| crystal | symmetry | system | functional | remark | Fermi contact term for ³⁵Cl [MHz] | axial part b of the chlorine-35 hyperfine interaction (where A∥ = a + 2b) [MHz] |
|---|---|---|---|---|---|---|
| m-ZrO₂ | - | Cl substituting for O neighboring Mg substituting for Zr, charge -2, spin 1/2, on the O site with 3 Zr at a mean 2.09 Å, about C1 symmetry, nucleus: Cl with 1 Mg at 2.35 Å and 2 Zr at 2.48 to 2.53 Å, part of the defect, 2.48 Å from the atom with the most spin | DD-PBE0 on HSE06 geometries | the isotropic part lacks core polarization | -1.18 | 0.63 |
| 4H-SiC | #186 | As substituting for Si neighboring Cl substituting for C, 4H polytype, charge +1, spin 1/2, on the hexagonal site of C and the hexagonal site of Si, about Cs symmetry, nucleus: Cl with 3 Si at 2.20 to 2.45 Å, part of the defect, 2.45 Å from the atom with the most spin | r2SCAN on HSE06 geometries | the isotropic part lacks core polarization; in a test radical the isotropic part was over 25% off the all-electron value | 68.4 | 2.04 |
| corundum (Al₂O₃) | - | C substituting for Al neighboring Cl substituting for O, charge +1, spin 1/2, about C1 symmetry, nucleus: Cl with 3 Al at 2.13 to 2.27 Å and 1 C at 2.39 Å, part of the defect, 2.39 Å from the atom with the most spin | HSE06 | the isotropic part lacks core polarization; in a test radical the isotropic part was over 25% off the all-electron value | 63.7 | 6.22 |